Calculated properties

Formula  Functional  Remark  Adatom-surface atom exchange rate per path at 25 °C [s⁻¹]  Adatom-surface atom exchange rate per path at 100 °C [s⁻¹]  Adatom-surface atom exchange rate per path at 250 °C [s⁻¹]  Adatom-surface atom exchange rate per path at 400 °C [s⁻¹]
isolated W adatom on a pseudomorphic Pd monolayer on Ru(0001)  transition-state theory on PBEsol with r²SCAN+rVV10's prefactor  not checked against measurements; functionals disagree on its spin; the added element's arrangement is assumed; the prefactor is assumed, and may be tenfold off  0.00056  0.74  2700  250000
a single Mo adatom on one layer of pseudomorphic Ti on Ta(110)  transition-state theory on RPBE with PBEsol's prefactor  not checked against measurements; the added element's arrangement is assumed; the prefactor is assumed, and may be tenfold off  0.066  41  62000  3.6e+06
isolated Ru adatom on strained Cu(110) (in-plane εxx = εyy = −3%)  transition-state theory on PBEsol with r²SCAN+rVV10's prefactor  not checked against measurements; the adatom is metastable, as it's lower once it enters or rearranges the surface; the prefactor is assumed, and may be tenfold off  2.3e+09  9.5e+09  4.7e+10  1.2e+11
single Co adatom on Mo(110) with Ni in a quarter of its top layer  transition-state theory on RPBE with r²SCAN+rVV10's prefactor  not checked against measurements; the added element's arrangement is assumed; the prefactor is assumed, and may be tenfold off  0.0092  8.4  20000  1.5e+06
a single Ru adatom on W(110) with Ni in a quarter of its top layer  transition-state theory on PBEsol with r²SCAN+rVV10's prefactor  not checked against measurements; the added element's arrangement is assumed; the prefactor is assumed, and may be tenfold off  1.1e-08  0.00013  6.1  2300
individual Co ad-atom on Co(0001) whose topmost layer has one in four atoms replaced by Bi  transition-state theory on r²SCAN+rVV10 with RPBE's prefactor  not checked against measurements; the adatom is metastable, as it's lower once it enters or rearranges the surface; the added element's arrangement is assumed; the prefactor is assumed, and may be tenfold off  280  28000  5.3e+06  9.7e+07
individual Mo atom on the (100) surface of Fe  transition-state theory on r²SCAN+rVV10 with RPBE's prefactor  this method missed its lab check on barriers; the prefactor is assumed, and may be tenfold off  0.43  140  100000  3.9e+06
individual Ru atom on the (110) surface of Ag  transition-state theory on RPBE with r²SCAN+rVV10's prefactor  the same calculation in r2SCAN+rVV10 missed its lab check on barriers; the adatom is metastable, as it's lower once it enters or rearranges the surface; the prefactor is assumed, and may be tenfold off  1.5e+08  1.1e+09  9.7e+09  3.3e+10